First-principles data

Crystal  Symmetry  Case  Method  Remark  Specific surface energy [J/m2]
IrPdGe2  Pmn2_1  (100) facet, film thickness 3.6 Å  r2SCAN  -  1.13
Rb2LaOsO6  Fm-3m  (110) surface, 6.0 Å film  optB88-vdW  doubtful: it includes the strain energy of another functional's geometry  0.96
MgSc4Al5  P4/mmm  (101) facet, film thickness 12.5 Å  SOGGA  doubtful: it includes the strain energy of another functional's geometry  1.62
Rb2Na3Br5  C2/m  (010) facet, film thickness 6.7 Å  BEEF-vdW  doubtful: it includes the strain energy of another functional's geometry  0.29